crystal, space group, system, functional, formation enthalpy [eV atom⁻¹], experimental value
WSi15N32, "R-3, #148", -, r²SCAN, -0.5, -
ordered Ga0.125Al0.875Ta2O6, "Fmmm, #69", -, r²SCAN, -3.0, -
Cs2MnCl6, "Fm-3m, #225", -, r2SCAN+U+rVV10, -1.7, -
Sr4In6O13, "Iba2, #45", -, HSE06, -2.0, -
PbNi4O8, P-1, -, r²SCAN, -1.0, -
Ga11AlSi36C36N12, "Cm, #8", -, r²SCAN, -0.4, -
calcium ferrite-type SrIn2O4, -, -, HSE06, -2.0, -
Bi4In4O15(OH), "Pm, #6", NM calculation, r²SCAN, -1.3, -
Mg2Si2SbP3, C2, -, HSE06, -0.4, -
CuIn2Se3Br, "Cm, #8", -, r²SCAN, -0.7, -
Lu15Bi16TaO48, R3, -, r²SCAN, -2.5, -
Bi24PdAs7S48, "P1, #1", -, r2SCAN+rVV10, -0.3, -
Li2ZnGe3, P3m1, -, r²SCAN, -0.2, -
BaGaAlS4, "Fddd, #70", -, r2SCAN+rVV10, -1.6, -
alpha-ZnP2, -, -, r2SCAN+rVV10, -0.3, "formation enthalpy -101.7 kJ/mol (tetragonal, 298 K)"
Rb3GeTe3, C2/c, -, r2SCAN+rVV10, -1.0, -
Na3Pd, "Fm-3m, #225", -, r²SCAN, 0.0, -
Pd4Au3Ga, I4/mmm, -, r²SCAN, -0.3, -
rock-salt CaO, "Fm-3m, #225", -, r2SCAN+rVV10, -3.3, "formation enthalpy -635.1 kJ/mol (cubic, 298 K)"
SnTe5, "P-3m1, #164", -, r2SCAN+rVV10, 0.0, -
ordered Ga0.5Al0.5PO4, "C2, #5", -, r²SCAN, -2.6, -
MgCoGa2, "Cmcm, #63", -, r²SCAN, -0.1, -
Ba4InI3, "Pm-3m, #221", -, r2SCAN+rVV10, -1.4, -
NaSrAs, P-62m, -, r²SCAN, -1.1, -